DFT results

At the r²SCAN level, Sr5Ni2Pd11 (space group R-3m) (remark: the magnetic order is undecided) shows a magnetic moment per atom of 0.11 μB/atom.
According to r²SCAN, tetragonal Sc2HfSi (space group I4_1, no. 80) has a magnetic moment per atom of 0.00 μB/atom.
According to r²SCAN, Cd3IrO6 (space group R3) (remark: the magnetic order is undecided) has a magnetic moment per atom of 0.00 μB/atom.
At the r²SCAN level, hexagonal BaB2 (space group P6_3/mmc, no. 194) shows a magnetic moment per atom of 0.00 μB/atom.
At the r²SCAN level, orthorhombic TaMoO (space group Cmc2_1, no. 36) (remark: the magnetic order is undecided) shows a magnetic moment per atom of 0.09 μB/atom.
According to PBEsol, monoclinic MnSi2P4 (space group Cm, no. 8) has a magnetic moment per atom of 0.13 μB/atom.
According to r²SCAN, tetragonal Nb2MnAl5 (space group P4/nmm, no. 129) has a magnetic moment per atom of 0.00 μB/atom.
At the r²SCAN level, tetragonal MgHg2CoTe4 (space group I-42m, no. 121) shows a magnetic moment per atom of 0.00 μB/atom.
According to r²SCAN, AlPO4 (space group P4/m) has a magnetic moment per atom of 0.00 μB/atom.
According to r²SCAN, orthorhombic V3MnNi8 (space group Fmmm, no. 69) has a magnetic moment per atom of 0.00 μB/atom.
At the r²SCAN level, orthorhombic Ca5Pd3Te2 (space group Cmcm, no. 63) shows a magnetic moment per atom of 0.00 μB/atom.
At the r2SCAN+rVV10 level, orthorhombic K3SmSb2 (space group Ibam, no. 72) (remark: 4f moments left out) shows a magnetic moment per atom of 0.00 μB/atom.
According to SCAN, orthorhombic SiI2F2 (space group Fmm2, no. 42) has a magnetic moment per atom of 0.00 μB/atom.
According to r²SCAN, monoclinic Ag3(HSeO4)(SeO4) (space group Cc, no. 9) has a magnetic moment per atom of 0.00 μB/atom.
According to r²SCAN, NaMg4 (space group Pbcm) has a magnetic moment per atom of 0.00 μB/atom.
At the r2SCAN+U level, LaCo2F7 (space group Cm) (remark: the magnetic order is undecided) shows a magnetic moment per atom of 0.60 μB/atom.